Simulation summary

Calculations on trigonal Hf2TiSiC4 (P3m1) with DFT-PBEsol yield a minimum optical phonon frequency ω_min at the Γ point (imaginary modes negative) of 46.30 1/cm.